Calculations on P63/mmc WS2(0001) on R-3 ZnTiO3(0001) with r²SCAN+rVV10 yield a work of separation W_sep of 0.45 J/m², a shortest interfacial contact distance of 2.74 angstrom and an interfacial dipole shift of -0.54 eV.

Calculations on I-43d Bi4Ge3O12(100) on P4/nmm BaHBr(001) with r²SCAN+rVV10 yield a work of separation W_sep of 0.48 J/m², a shortest interfacial contact distance of 2.58 angstrom and an interfacial dipole shift of 0.22 eV.

With r²SCAN+rVV10, we obtain for CsCl-type NdHg (111) on rhombohedral RhF3 (01-12) (remark: this method failed a lab check: work of separation) a work of separation W_sep of 3.97 J/m².

Calculations on orthorhombic AlGaN2 (010) [wurtzite (10-10)] on tetragonal SnO2 (110) with r²SCAN+rVV10 yield a work of separation W_sep of 1.41 J/m², a shortest interfacial contact distance of 1.83 angstrom and an interfacial dipole shift of -1.06 eV.